[ωB97X-D3(BJ)] reactant complex of the gas-phase oxidative addition Rh(acac) + N2H4 → Rh(acac)(NH2)2, triplet; acac: acetylacetonate: total Hirshfeld charge of the reactant 1 fragment = -0.15 e, Nα − Nβ on the first reactant fragment = 1.97
[ωB97X-D3(BJ)] reactant complex of the gas-phase reaction HfCpCl3 + cyclo[NHSiH2NHSiH2] → Hf(cyclo[NSiH2NHSiH2])Cl3 + CpH, singlet; second reactant: a molecular model of a silazane ring of two Si; surface modeled: silicon nitride: total Hirshfeld charge of the reactant 1 fragment = -0.15 e
[ωB97X-V] intermediate formed when WOF4 undergoes gas-phase ligand exchange with Al(CH3)3 to yield WO(CH3)F3 and Al(CH3)2F, singlet, both breaking and forming bonds present: total Hirshfeld charge of the reactant 1 fragment = 0.02 e
[ωB97X-D3(BJ)] product complex of the gas-phase reaction Hf(CH3O)(MeCp)2(CH3) + cyclo[NHSiH2NHSiH2] → Hf(cyclo[NSiH2NHSiH2])(MeCp)2(CH3) + CH3OH, singlet; second reactant: a molecular model of a silazane ring of two Si; surface modeled: silicon nitride: total Hirshfeld charge of the reactant 1 fragment = 0.15 e
[ωB97X-V] the reactant complex of the gas-phase silylation Ni(tmeda)Cl2 + Si2H6 → Ni(tmeda)(SiH3)Cl + SiH3Cl, triplet; tmeda: tetramethylethylenediamine: total Hirshfeld charge of the reactant 1 fragment = 0.07 e, Nα − Nβ on the first reactant fragment = 1.95
[ωB97X-D3(BJ)] the product complex of the gas-phase protolysis Ni(acac)2 + HCl → Ni(acac)Cl + Hacac, triplet; Hacac: acetylacetone (enol), acac: acetylacetonate: total Hirshfeld charge of the reactant 1 fragment = 0.21 e, Nα − Nβ on the first reactant fragment = 1.93
[ωB97X-D3(BJ)] intermediate (IM) formed from RhCl3 and SiH2 en route to the insertion product Rh(SiH2Cl)Cl2 in the gas phase, singlet, both breaking and forming bonds present: total Hirshfeld charge of the reactant 1 fragment = -0.21 e
[ωB97X-D3(BJ)] entrance-channel complex of the gas-phase RhCl3 + CH3OH → Rh(CH3O)Cl2 + HCl protolysis, in the singlet electronic state: total Hirshfeld charge of the reactant 1 fragment = -0.18 e
[ωB97X-D3(BJ)] pre-reaction complex of the gas-phase oxidative addition RuCl4 + NH3 → RuH(NH2)Cl4, in the singlet electronic state: total Hirshfeld charge of the reactant 1 fragment = -0.24 e
[ωB97X-D3(BJ)] pre-reactive complex in the gas-phase reaction of Ru(C6H6) with Si(OH)4 to give RuH(OSi(OH)3)(C6H6), triplet; second reactant: a molecular model of a silanol, in a model with no Si-H; surface modeled: silica: total Hirshfeld charge of the reactant 1 fragment = -0.01 e, Nα − Nβ on the first reactant fragment = 1.94
[ωB97X-D3(BJ)] post-reaction complex for the gas-phase ligand metathesis RhCl3 + AlI3 → RhCl2I + AlClI2, in the singlet electronic state: total Hirshfeld charge of the reactant 1 fragment = -0.18 e
[ωB97X-D3(BJ)] gas-phase H + RuCl4 abstraction product complex before dissociation into RuCl3 and HCl, multiplicity = 2 (remark: spin-contaminated): total Hirshfeld charge of the reactant 1 fragment = -0.15 e, Nα − Nβ on the first reactant fragment = 1.00
[ωB97X-D3(BJ)] the reactant complex of the gas-phase oxidative addition Rh(acac) + CH3OH → RhH(CH3O)(acac), triplet; acac: acetylacetonate: total Hirshfeld charge of the reactant 1 fragment = -0.13 e, Nα − Nβ on the first reactant fragment = 1.98
[ωB97X-D3(BJ)] the reactant complex of the gas-phase reaction Si(OCH3)3(CH2CH2CH3) + cyclo[NHSiH2NHSiH2] → Si(OCH3)2(CH2CH2CH3)(cyclo[NSiH2NHSiH2]) + CH3OH, singlet; second reactant: a molecular model of a silazane ring of two Si; surface modeled: silicon nitride: total Hirshfeld charge of the reactant 1 fragment = 0.10 e